## interstitial oxygen near the 4H-SiC(0001)/Al₂O₃ interface, interface 2, 4H-SiC(0001̄) (C face) against a-Al₂O₃, site 0.5 Å into the Al₂O₃, nearest neighbours 3 Al for charge 0 and 4 Al for charge -2
TASK results
remark: one site in one model; shallow levels aren't counted; includes a wider rearrangement of the stack; the defect moves or rebonds away from this site; its depth differs with its charge
stable charge state q at EF = EV (4H-SiC): 0.00 e
defect charge state with the Fermi level at the conduction band edge of 4H-SiC: -2 e

## interstitial H near the SiO₂/4H-SiC interfaces on both polar faces (model 3), 3.1 Å into a-SiO₂ from interface 1 (Si-face 4H-SiC(0001)/SiO₂), coordinated by 1 O in charge state +1, by 1 Si in charge state -1
TASK results
remark: one site in one model; shallow levels aren't counted; its rebonding leaves an atom further out short of a bond; the defect moves or rebonds away from this site; its depth differs with its charge
stable charge state q at EF = EV (4H-SiC): 1 e
defect charge state with the Fermi level at the conduction band edge of 4H-SiC: -1 e